{"compound": "GeBi₂S₄", "space_group": "R3̄m, #166", "system": "freestanding sheet, 1L", "method": "r2SCAN+rVV10", "computed Eg^dir [eV]": 1.383}
{"compound": "(101)-oriented V₈Pt surface", "space_group": "I4/mmm, #139", "system": "8.6 Å thick layer", "method": "r2SCAN", "E_vac − EF [eV]": 3.75}